We ran DFT (r2SCAN) on an In atom (bonded to 5 O; to 6 O without the defect; 2.51 Å from the defect) at an O vacancy holding one H (charge +1; as H on metal; the missing O was bonded to 3 In; nearest metals In at 2.0 Å, In at 2.5 Å, Zn at 2.8 Å, In at 2.9 Å and In at 3.3 Å) in amorphous In-Ga-Zn oxide (In:Ga:Zn = 4:2:3) (remark: not checked against measurements; a learned potential made the glass; without the cell's charged background, about 0.2 eV higher per unit of positive charge; with the core hole its sign may differ) and found that its In 1s binding energy shift in the initial-state approximation, relative to the In mean in the pristine film is 0.16 eV and its initial-state In 1s core-level binding energy shift relative to the same atom in the defect-free structure is 0.06 eV.